(2×2) phase of fcc-site O on Ir(111) at 1/4 ML coverage, O atom (in OS; bonded to S) of reacted SOCl2 (split into ClOS (on Ir and O) and Cl (on Ir)), 0.98 nm⁻² coverage / PBEsol ΔSCF on r²SCAN+rVV10 geometries (remark: other products may be lower) / O 1s BE (vs. EF, one-point calibration to experiment): 530.81 eV
a-InGaZnO (In:Ga:Zn = 2:3:1), O atom (neighbours Ga at 1.83 Å (which has 4 O), Ga at 1.85 Å (4 O), In at 2.19 Å (6 O)), quenched structure 1, no defects, broadening of 1 eV, energy axis shifted so the ZnO peak matches experiment / LAK with a full core hole on r²SCAN geometries (remark: not checked against measurements; a learned potential made the glass) / σ_abs at the only O K-edge peak: 1.17 Mb
amorphous Ga-Zn oxide (Ga:Zn = 1:2), Ga atom (bonded to 4 O; 3.34 Å from the defect) at interstitial H (charge -1; as a hydroxyl; nearest metals Ga at 2.4 Å, Ga at 2.6 Å, Zn at 2.6 Å, Zn at 2.8 Å and Zn at 3.0 Å) / r2SCAN (remark: such values missed their lab check; a learned potential made the glass; metals trap two of the electrons, and in HSE06 such forms are almost never as stable as charge +1; the sign means little, as η is near 1) / gallium-71 quadrupolar coupling C_Q: 23.0 MHz / electric field gradient asymmetry parameter: 0.95
cubic indium oxide, point defect Cu_i, charge state +1 / PBEsol (partly with r²SCAN force constants) + T-matrix (remark: not checked against measurements; the defect's scattering is probably a little low; a charged defect's resonance can depend on the cell's size; rough, as an atom is too loosely held to be harmonic) / lowest-lying phonon scattering resonance frequency, phase-shift derived, sharp or broad: 1.1 THz
rhombohedral lanthanum aluminate [R-3c], point defect Ti_Al, charge +1, atom: O with 1 Al at 1.91 Å, 1 Ti at 1.94 Å and 4 La at 2.53 to 2.94 Å, 1.9 Å from the defect / r2SCAN / net Bader charge on O in the ground state: -1.41 e / shift in the QTAIM atomic charge of O from its value in the defect-free crystal: 0.14 e
ZnEt2 adsorbed on Pt(111), with a quarter layer of O in fcc hollows (2×2), coverage 0.94 per nm², intact / r²SCAN+rVV10 (remark: at best metastable, as a reacted form is lower in r2SCAN+rVV10) / shortest Zn_ads–O_surf bond distance: 2.24 Å / shortest H_ads–Pt_surf bond distance: 1.90 Å / largest Δr(Zn–C) upon adsorption: 0.067 Å / largest Δr(C–H) upon adsorption: 0.048 Å / largest-magnitude change in C-C bond length on adsorption (signed): -0.023 Å
gas-phase reaction LaCp2(CF3) → LaCp2 + CF3 / PBE0-D3(BJ) (remark: not checked against measurements) / reaction entropy change at 298 K, 1 bar: 178 J/(mol K)
H* on W(110), H adlayer at 10.5 at./nm² (6 at./cell), energetically preferred site of the most weakly held atom, rest of the layer still on the surface / rev-vdW-DF2 / smallest of the three hydrogen vibration frequencies in the rigid-lattice approximation: 725 1/cm / H vibrational frequency (second highest of three modes, frozen lattice): 868 1/cm / H vib. freq. (fixed host, max. of 3 modes): 1270 1/cm